First-principles data

| Crystal | Space group | Method | Result |
|---|---|---|---|
| rhombohedral Ti4PdSe8 | R-3m | r²SCAN | average volume per atom 22.2 Å^3/atom |
| cubic Pt7Li | Fm-3m | r²SCAN | electronic density of states N(EF) with SO coupling 1.12 per eV per atom; cohesive energy Ec including the spin-orbit interaction 4.96 eV/atom |
| monoclinic MgAl2P3O12 | Cc | HSE | calculated Eg^dir 0.16 eV |
| monoclinic CeK2Ge2O6 | C2/m | r²SCAN+U | Ge 4s orbital occupancy per atom 0.8; VBM-referenced center of mass of the occupied Ge 4s partial DOS -7.01 eV; Ge 4p orbital occupancy per atom 1.3; VBM-referenced center of mass of the occupied Ge 4p partial DOS -3.70 eV; O 2p orbital occupancy per atom 4.9; VBM-referenced center of mass of the occupied O 2p partial DOS -2.35 eV |